Relaxed structures from a DFT study of S on P's site at the Ga core of the Lomer edge dislocation in GaP (F-43m)

They can include metastable forms and reference structures, such as a clean host or a free molecule. Learned potentials proposed many of the starting structures, and made any amorphous part.

The defect in the dipole's cell (Ga280P279S, charge +1), relaxed in r2SCAN:
560
Lattice="19.1433 -19.3605 -1.9294 19.1434 19.3605 1.9258 0 0 15.4207" pbc="T T T"
Ga 19.135 -17.314 -0.002
P 17.352 -15.864 -0.002
P 21.15 -15.894 -0.002
Ga 19.654 -11.769 -0.002
Ga 23.495 -11.789 -0.003
Ga 15.906 -11.668 -0.002
Ga 12.145 -11.505 -0.001
P 25.493 -10.45 -0.003
P 21.591 -10.387 -0.003
P 10.207 -10.252 -0.001
P 14.076 -10.258 -0.002
P 17.819 -10.336 -0.002
Ga 8.296 -6.413 -0.001
Ga 12.118 -6.41 -0.001
Ga 15.872 -6.309 -0.001
Ga 19.594 -6.222 -0.002
Ga 23.45 -6.206 -0.003
Ga 27.378 -6.125 -0.003
Ga 31.319 -6.129 -0.003
P 10.205 -5.154 -0.001
P 6.46 -5.022 -0.002
P 13.955 -5.023 -0.001
P 17.66 -4.842 -0.002
P 21.47 -4.828 -0.002
P 25.355 -4.771 -0.003
P 33.343 -4.775 -0.003
P 29.349 -4.658 -0.003
Ga 9 -1.179 0.004
Ga 11.423 -1.188 0
Ga 5.33 -0.806 0.005
Ga 15.103 -0.797 -0.003
Ga 1.435 -0.742 -0.007
Ga 18.953 -0.717 -0.002
Ga 22.834 -0.671 -0.002
Ga 35.856 -0.678 -0.004
Ga 26.783 -0.576 -0.003
Ga 31.911 -0.578 -0.003
P 18.777 -18.652 1.93
Ga 17.578 -14.507 1.928
Ga 21.39 -14.549 1.942
P 23.405 -13.205 1.914
P 19.54 -13.137 1.926
P 15.834 -12.993 1.926
Ga 10.207 -8.962 1.926
Ga 14.066 -8.965 1.926
Ga 17.822 -8.995 1.926
Ga 21.599 -8.996 1.926
Ga 25.484 -9.017 1.927
Ga 29.351 -9.031 1.926
P 8.273 -7.702 1.927
P 12.14 -7.7 1.926
P 15.947 -7.624 1.926
P 19.69 -7.592 1.925
P 23.53 -7.612 1.925
P 27.418 -7.563 1.925
Ga 10.206 -3.875 1.927
Ga 6.582 -3.72 1.927
Ga 13.84 -3.716 1.926
Ga 17.47 -3.486 1.926
Ga 21.288 -3.453 1.925
Ga 25.224 -3.372 1.925
Ga 33.47 -3.378 1.925
Ga 29.346 -3.226 1.925
P 8.448 -2.419 1.926
P 11.965 -2.426 1.927
P 4.916 -2.135 1.927
P 15.501 -2.132 1.926
P 19.288 -2.067 1.926
P 23.147 -2.034 1.925
P 35.55 -2.038 1.924
P 27.152 -1.928 1.925
P 31.544 -1.931 1.924
Ga 7.954 1.792 1.926
Ga 12.596 1.814 1.926
Ga 3.678 1.893 1.927
Ga 16.542 2.008 1.926
Ga 20.395 2.057 1.925
Ga 24.177 2.118 1.925
Ga 34.515 2.116 1.924
Ga 27.7 2.576 1.925
Ga 30.997 2.575 1.925
P 10.217 2.993 1.927
P 14.436 3.333 1.926
S 6.001 3.355 1.926
P 18.381 3.44 1.926
P 22.196 3.492 1.926
P 25.758 3.772 1.925
P 32.94 3.773 1.924
P 29.35 4.122 1.925
Ga 8.27 7.434 1.927
Ga 12.149 7.414 1.926
Ga 16.068 7.553 1.926
Ga 19.905 7.587 1.926
Ga 23.651 7.69 1.925
Ga 27.413 7.855 1.925
P 10.211 8.883 1.926
P 14.067 8.9 1.926
P 17.967 8.97 1.926
P 21.739 9.024 1.925
P 25.481 9.101 1.925
Ga 23.688 13.049 1.925
Ga 16.103 13.146 1.926
Ga 19.963 13.134 1.925
P 18.085 14.527 1.924
P 21.9 14.517 1.924
P 21.595 -10.393 3.85
Ga 9 -1.178 3.848
Ga 5.33 -0.806 3.85
P 8.262 5.977 3.849
Ga 19.159 -17.305 3.857
P 17.36 -15.868 3.854
P 21.178 -15.921 3.858
Ga 19.653 -11.769 3.855
Ga 23.498 -11.803 3.857
Ga 15.905 -11.668 3.854
Ga 12.145 -11.505 3.854
P 25.492 -10.455 3.852
P 10.207 -10.252 3.854
P 14.076 -10.258 3.854
P 17.819 -10.336 3.853
Ga 8.296 -6.413 3.855
Ga 12.118 -6.41 3.854
Ga 15.872 -6.309 3.854
Ga 19.594 -6.223 3.853
Ga 23.45 -6.207 3.853
Ga 27.378 -6.125 3.853
Ga 31.319 -6.129 3.853
P 10.205 -5.154 3.854
P 6.46 -5.022 3.856
P 13.955 -5.023 3.854
P 17.66 -4.842 3.853
P 21.47 -4.829 3.853
P 25.355 -4.771 3.853
P 33.343 -4.775 3.853
P 29.349 -4.658 3.853
Ga 11.424 -1.188 3.854
Ga 15.103 -0.797 3.854
Ga 1.435 -0.743 3.862
Ga 18.953 -0.717 3.853
Ga 22.834 -0.671 3.853
Ga 35.856 -0.678 3.853
Ga 26.783 -0.576 3.853
Ga 31.911 -0.578 3.852
P 7.419 0.537 3.857
P 12.999 0.509 3.858
P 3.506 0.634 3.889
P 16.902 0.664 3.854
P 20.775 0.712 3.853
P 24.66 0.784 3.853
P 34.038 0.784 3.852
P 28.23 1.295 3.852
P 30.469 1.295 3.852
Ga 10.22 4.45 3.864
Ga 14.271 4.713 3.856
Ga 6.172 4.763 3.904
Ga 18.167 4.806 3.854
Ga 21.978 4.852 3.853
Ga 25.66 5.093 3.853
Ga 33.04 5.094 3.852
Ga 29.35 5.369 3.853
P 12.17 5.967 3.854
P 16.156 6.158 3.854
P 20.018 6.22 3.853
P 23.723 6.367 3.853
P 27.418 6.573 3.853
P 31.283 6.574 3.852
Ga 14.073 10.332 3.854
Ga 17.96 10.359 3.854
Ga 21.736 10.362 3.853
Ga 25.491 10.393 3.853
P 16.026 11.743 3.854
P 23.612 11.736 3.853
P 12.14 11.794 3.854
P 19.868 11.768 3.853
Ga 18.259 15.896 3.854
Ga 22.087 15.866 3.853
P 20.264 17.282 3.853
P 18.784 -18.65 5.783
Ga 17.578 -14.507 5.782
Ga 21.392 -14.549 5.785
P 23.405 -13.203 5.78
P 19.54 -13.139 5.781
P 15.834 -12.993 5.781
Ga 10.207 -8.962 5.782
Ga 14.066 -8.964 5.781
Ga 17.823 -8.996 5.781
Ga 21.6 -9 5.78
Ga 25.484 -9.022 5.782
Ga 29.35 -9.033 5.781
P 8.273 -7.702 5.782
P 12.14 -7.7 5.781
P 15.947 -7.624 5.781
P 19.692 -7.594 5.78
P 23.531 -7.614 5.78
P 27.417 -7.565 5.78
Ga 10.205 -3.872 5.779
Ga 6.582 -3.713 5.782
Ga 13.84 -3.715 5.781
Ga 17.47 -3.486 5.781
Ga 21.288 -3.453 5.781
Ga 25.224 -3.373 5.78
Ga 33.471 -3.377 5.78
Ga 29.346 -3.226 5.78
P 8.449 -2.412 5.778
P 11.965 -2.425 5.781
P 4.92 -2.126 5.784
P 15.501 -2.132 5.782
P 19.288 -2.067 5.781
P 23.146 -2.034 5.781
P 35.551 -2.038 5.781
P 27.153 -1.929 5.78
P 31.545 -1.93 5.78
Ga 7.886 1.84 5.791
Ga 12.576 1.827 5.785
Ga 3.878 2.02 5.794
Ga 16.539 2.01 5.781
Ga 20.394 2.057 5.781
Ga 24.177 2.118 5.781
Ga 34.521 2.117 5.78
Ga 27.701 2.576 5.78
Ga 30.999 2.575 5.78
P 10.213 2.985 5.786
P 5.996 3.322 5.774
P 14.434 3.331 5.782
P 18.38 3.44 5.781
P 22.196 3.492 5.781
P 25.758 3.772 5.78
P 32.942 3.772 5.78
P 29.351 4.122 5.78
Ga 8.269 7.425 5.791
Ga 12.149 7.414 5.784
Ga 16.068 7.553 5.782
Ga 19.905 7.587 5.781
Ga 23.651 7.69 5.78
Ga 27.413 7.855 5.78
P 10.209 8.881 5.781
P 14.067 8.9 5.781
P 17.967 8.97 5.782
P 21.739 9.024 5.781
P 25.481 9.101 5.78
Ga 23.688 13.049 5.781
Ga 16.103 13.146 5.782
Ga 19.963 13.134 5.782
P 18.085 14.526 5.783
P 21.9 14.517 5.782
Ga 19.164 -17.301 7.708
P 17.362 -15.868 7.708
P 21.183 -15.921 7.708
Ga 19.653 -11.77 7.708
Ga 23.494 -11.801 7.708
Ga 15.905 -11.667 7.709
Ga 12.145 -11.504 7.709
P 25.492 -10.457 7.708
P 21.593 -10.391 7.708
P 10.207 -10.252 7.71
P 14.075 -10.257 7.709
P 17.818 -10.336 7.709
Ga 8.296 -6.412 7.709
Ga 12.117 -6.409 7.708
Ga 15.872 -6.309 7.709
Ga 19.596 -6.224 7.708
Ga 23.45 -6.208 7.708
Ga 27.378 -6.126 7.708
Ga 31.32 -6.129 7.708
P 10.205 -5.152 7.707
P 6.461 -5.019 7.709
P 13.956 -5.022 7.709
P 17.661 -4.844 7.709
P 21.47 -4.829 7.708
P 25.356 -4.772 7.708
P 33.344 -4.775 7.708
P 29.349 -4.659 7.708
Ga 9.003 -1.183 7.71
Ga 11.424 -1.188 7.71
Ga 5.33 -0.788 7.71
Ga 15.099 -0.794 7.709
Ga 1.464 -0.716 7.712
Ga 18.952 -0.716 7.709
Ga 22.834 -0.671 7.708
Ga 35.863 -0.674 7.707
Ga 26.783 -0.575 7.708
Ga 31.914 -0.577 7.707
P 7.43 0.522 7.71
P 12.997 0.513 7.711
P 3.522 0.665 7.712
P 16.901 0.664 7.709
P 20.775 0.712 7.708
P 24.659 0.784 7.708
P 34.041 0.784 7.707
P 28.23 1.294 7.707
P 30.47 1.295 7.708
Ga 10.214 4.454 7.714
Ga 6.154 4.723 7.71
Ga 14.27 4.713 7.71
Ga 18.167 4.806 7.709
Ga 21.978 4.852 7.709
Ga 25.66 5.093 7.708
Ga 33.04 5.094 7.707
Ga 29.35 5.368 7.708
P 8.25 5.97 7.71
P 12.171 5.968 7.71
P 16.156 6.158 7.709
P 20.018 6.22 7.709
P 23.723 6.367 7.708
P 27.418 6.573 7.708
P 31.283 6.574 7.707
Ga 14.073 10.332 7.709
Ga 17.96 10.359 7.709
Ga 21.736 10.363 7.708
Ga 25.491 10.393 7.708
P 16.026 11.743 7.71
P 23.612 11.736 7.708
P 12.14 11.794 7.709
P 19.868 11.768 7.709
Ga 18.262 15.898 7.711
Ga 22.093 15.873 7.709
P 20.266 17.284 7.718
P 18.784 -18.65 9.634
Ga 17.578 -14.507 9.635
Ga 21.392 -14.549 9.631
P 23.405 -13.203 9.636
P 19.54 -13.139 9.635
P 15.834 -12.993 9.636
Ga 10.207 -8.961 9.637
Ga 14.065 -8.963 9.636
Ga 17.822 -8.995 9.636
Ga 21.6 -9 9.636
Ga 25.484 -9.021 9.633
Ga 29.35 -9.033 9.634
P 8.273 -7.7 9.637
P 12.139 -7.698 9.637
P 15.946 -7.624 9.636
P 19.692 -7.594 9.637
P 23.531 -7.614 9.636
P 27.418 -7.565 9.635
Ga 10.207 -3.876 9.637
Ga 6.58 -3.712 9.637
Ga 13.841 -3.716 9.637
Ga 17.47 -3.486 9.636
Ga 21.288 -3.453 9.635
Ga 25.224 -3.372 9.635
Ga 33.473 -3.376 9.635
Ga 29.347 -3.225 9.635
P 8.452 -2.42 9.636
P 11.966 -2.427 9.637
P 4.92 -2.125 9.637
P 15.501 -2.131 9.636
P 19.288 -2.067 9.636
P 23.147 -2.034 9.635
P 35.554 -2.036 9.634
P 27.153 -1.929 9.635
P 31.546 -1.93 9.635
Ga 7.869 1.839 9.637
Ga 12.568 1.831 9.636
Ga 3.886 2.016 9.637
Ga 16.537 2.011 9.636
Ga 20.394 2.058 9.636
Ga 24.177 2.118 9.636
Ga 34.523 2.118 9.634
Ga 27.701 2.575 9.635
Ga 31 2.575 9.635
P 10.21 2.985 9.637
P 5.993 3.331 9.637
P 14.432 3.33 9.637
P 18.379 3.44 9.636
P 22.196 3.492 9.636
P 25.759 3.771 9.635
P 32.943 3.772 9.635
P 29.351 4.122 9.635
Ga 8.269 7.421 9.637
Ga 12.149 7.415 9.637
Ga 16.068 7.553 9.637
Ga 19.905 7.587 9.636
Ga 23.652 7.691 9.636
Ga 27.413 7.855 9.635
P 10.208 8.88 9.637
P 14.067 8.901 9.637
P 17.967 8.97 9.637
P 21.74 9.024 9.636
P 25.481 9.101 9.636
Ga 16.105 13.146 9.637
Ga 19.965 13.136 9.636
Ga 23.689 13.051 9.635
P 18.086 14.527 9.639
P 21.902 14.52 9.637
Ga 19.159 -17.304 11.56
P 17.36 -15.868 11.562
P 21.178 -15.921 11.558
Ga 19.653 -11.769 11.561
Ga 23.497 -11.803 11.559
Ga 15.905 -11.667 11.563
Ga 12.145 -11.504 11.564
P 25.492 -10.456 11.563
P 21.595 -10.393 11.566
P 10.207 -10.252 11.564
P 14.075 -10.257 11.563
P 17.819 -10.336 11.564
Ga 8.296 -6.412 11.565
Ga 12.117 -6.409 11.565
Ga 15.872 -6.309 11.564
Ga 19.594 -6.222 11.563
Ga 23.45 -6.207 11.562
Ga 27.378 -6.125 11.562
Ga 31.32 -6.128 11.562
P 10.204 -5.152 11.567
P 6.461 -5.019 11.565
P 13.955 -5.022 11.565
P 17.66 -4.842 11.563
P 21.47 -4.828 11.563
P 25.356 -4.771 11.563
P 33.344 -4.775 11.562
P 29.35 -4.658 11.562
Ga 9.004 -1.183 11.563
Ga 11.424 -1.188 11.564
Ga 5.33 -0.788 11.564
Ga 15.099 -0.794 11.563
Ga 1.464 -0.715 11.563
Ga 18.952 -0.716 11.563
Ga 22.834 -0.671 11.563
Ga 35.863 -0.673 11.561
Ga 26.783 -0.575 11.563
Ga 31.914 -0.577 11.562
P 7.43 0.522 11.563
P 12.997 0.513 11.562
P 3.522 0.665 11.563
P 16.901 0.664 11.563
P 20.775 0.712 11.563
P 24.659 0.784 11.563
P 34.041 0.784 11.561
P 28.231 1.294 11.563
P 30.47 1.295 11.562
Ga 10.214 4.454 11.56
Ga 6.154 4.723 11.563
Ga 14.27 4.713 11.563
Ga 18.167 4.806 11.563
Ga 21.978 4.852 11.563
Ga 25.66 5.093 11.563
Ga 33.04 5.094 11.562
Ga 29.35 5.368 11.562
P 8.25 5.97 11.564
P 12.171 5.968 11.564
P 16.156 6.158 11.564
P 20.018 6.22 11.564
P 23.723 6.366 11.563
P 27.418 6.573 11.563
P 31.283 6.574 11.562
Ga 14.073 10.332 11.564
Ga 17.961 10.359 11.564
Ga 21.737 10.364 11.563
Ga 25.492 10.394 11.563
P 16.027 11.743 11.564
P 23.613 11.738 11.563
P 12.14 11.794 11.565
P 19.869 11.769 11.564
Ga 18.268 15.905 11.564
Ga 22.094 15.877 11.563
P 20.273 17.294 11.563
P 18.777 -18.652 13.488
Ga 17.577 -14.507 13.488
Ga 21.39 -14.549 13.474
P 23.405 -13.205 13.502
P 19.54 -13.137 13.49
P 15.834 -12.992 13.491
Ga 10.207 -8.962 13.492
Ga 14.066 -8.965 13.491
Ga 17.822 -8.995 13.491
Ga 21.599 -8.996 13.489
Ga 25.485 -9.017 13.488
Ga 29.351 -9.031 13.489
P 8.273 -7.702 13.492
P 12.14 -7.7 13.492
P 15.947 -7.624 13.492
P 19.69 -7.592 13.491
P 23.53 -7.612 13.49
P 27.418 -7.563 13.49
Ga 10.205 -3.872 13.495
Ga 6.582 -3.714 13.493
Ga 13.839 -3.715 13.492
Ga 17.47 -3.486 13.491
Ga 21.288 -3.453 13.491
Ga 25.224 -3.372 13.49
Ga 33.471 -3.377 13.489
Ga 29.347 -3.225 13.49
P 8.449 -2.412 13.495
P 11.965 -2.425 13.493
P 4.92 -2.126 13.491
P 15.501 -2.131 13.49
P 19.288 -2.067 13.491
P 23.147 -2.034 13.491
P 35.552 -2.038 13.488
P 27.153 -1.928 13.49
P 31.545 -1.93 13.49
Ga 7.886 1.84 13.482
Ga 12.576 1.827 13.489
Ga 3.878 2.02 13.481
Ga 16.539 2.01 13.491
Ga 20.394 2.057 13.491
Ga 24.177 2.118 13.491
Ga 34.521 2.117 13.489
Ga 27.701 2.576 13.49
Ga 30.999 2.575 13.49
P 10.213 2.985 13.488
P 5.996 3.322 13.5
P 14.434 3.33 13.491
P 18.38 3.44 13.491
P 22.196 3.492 13.491
P 25.759 3.772 13.49
P 32.942 3.772 13.49
P 29.351 4.122 13.49
Ga 8.27 7.425 13.483
Ga 12.149 7.414 13.49
Ga 16.068 7.553 13.491
Ga 19.905 7.588 13.491
Ga 23.652 7.691 13.49
Ga 27.413 7.855 13.49
P 10.209 8.88 13.493
P 14.067 8.9 13.492
P 17.967 8.97 13.492
P 21.74 9.024 13.49
P 25.481 9.101 13.49
Ga 16.105 13.147 13.491
Ga 19.966 13.136 13.491
Ga 23.689 13.051 13.491
P 18.087 14.528 13.489
P 21.902 14.52 13.49
P 7.419 0.537 15.416
P 12.999 0.51 15.415
P 3.507 0.634 15.386
P 16.902 0.664 15.418
P 20.775 0.712 15.418
P 24.66 0.784 15.419
P 34.038 0.784 15.416
P 28.23 1.295 15.418
P 30.469 1.295 15.418
Ga 10.22 4.45 15.41
Ga 14.271 4.712 15.417
Ga 6.172 4.763 15.37
Ga 18.167 4.806 15.419
Ga 21.978 4.852 15.419
Ga 25.66 5.093 15.418
Ga 33.04 5.094 15.417
Ga 29.35 5.368 15.418
P 8.262 5.977 15.425
P 12.171 5.967 15.419
P 16.156 6.158 15.419
P 20.018 6.221 15.419
P 23.723 6.367 15.418
P 27.418 6.573 15.418
P 31.283 6.574 15.417
Ga 14.073 10.332 15.419
Ga 17.96 10.359 15.419
Ga 21.736 10.363 15.418
Ga 25.491 10.393 15.418
P 16.026 11.743 15.419
P 23.612 11.736 15.418
P 12.14 11.795 15.419
P 19.868 11.768 15.418
Ga 18.262 15.898 15.417
Ga 22.093 15.873 15.419
P 20.266 17.284 15.409
